Computed values

Formula; Space group; System; Method; Remark; Result
zinc oxide; P63mc, no. 186; deformation-type intrinsic stacking fault (I2) on (0001), under 3% compressive strain along the plane's normal, counting the work against that constant stress, repeated every 51 Å; HSE06 on r2SCAN geometries; not checked against measurements; "calculated bandgap narrowing 0.103 eV; VBM shift relative to the perfect crystal 0.059 eV; conduction-band-edge shift with respect to the defect-free crystal, ΔE_CBM -0.044 eV; calculated Eg without the fault 2.648 eV"
indium arsenide; P63mc, no. 186; IDB*-type inversion domain boundary on the (11-20) plane, repeated every 30 Å; HSE06 on r2SCAN geometries; "not checked against measurements; a shift away from the gap comes only from the repetition"; "calculated bandgap narrowing -0.036 eV; VBM shift relative to the perfect crystal -0.011 eV; conduction-band-edge shift with respect to the defect-free crystal, ΔE_CBM 0.025 eV"
silicon carbide; P63mc, no. 186; IDB*-type inversion domain boundary on the (10-10) plane, repeated every 30 Å; TASK on r2SCAN geometries; "not checked against measurements; a shift away from the gap comes only from the repetition"; "calculated bandgap narrowing -0.011 eV; VBM shift relative to the perfect crystal 0.016 eV; conduction-band-edge shift with respect to the defect-free crystal, ΔE_CBM 0.026 eV"
AlN; P63mc; I1 stacking fault on (0001), under 2% compressive biaxial strain in the plane, repeated every 48 Å; DFT-r2SCAN; not checked against measurements; "calculated bandgap narrowing 0.251 eV; VBM shift relative to the perfect crystal 0.061 eV; conduction-band-edge shift with respect to the defect-free crystal, ΔE_CBM -0.190 eV"